At the r2SCAN+rVV10 level, Cr_i (intralayer) in free-standing monolayer 2H-MoSe$_2$ (remark: the same atoms are lower as another defect; not checked against measurements) shows a formation energy when neutral (from bcc Cr) of 3.44 eV.
According to r2SCAN-D4//ωB97X-D3(BJ), ion-pair production in the gas phase (e + AlH$_2$(CF$_3$) → AlH$_2$⁺ + CF$_3$⁻ + e) (remark: not checked against measurements) has a thermochemical threshold energy at 0 K of 8.87 eV.
According to optB88-vdW//r2SCAN+rVV10, bis(ethylcyclopentadienyl)ruthenium adsorbed on a full inhibitor layer of trimethoxy(propyl)silane (bound by Si(nPr)(OMe)3 → SiC6H15O3* + ½ H2; 1.9 per nm²), less one molecule per cell, on bare ruthenium(0001) (1.57 nm² cell) (remark: not checked against measurements) has a molecular adsorption energy (negative if bound) of -1.13 eV.
According to r2SCAN+rVV10, an anatase cell of 8 TiO$_2$ units with 2 Ga and 1 W occupying Ti positions (lowest arrangement found, stress-free, space group Cm, the ideal anatase cell's axes a ≤ b) (remark: this method missed its lab check) has a soft-mode frequency along a of 158 cm-1, a soft-mode frequency along b of 143 cm-1, a soft-mode frequency along c of 322 cm-1, a soft-mode share of the ionic permittivity along a of 0.12, a soft-mode share of the ionic permittivity along b of 0.13 and a soft-mode share of the ionic permittivity along c of 0.40.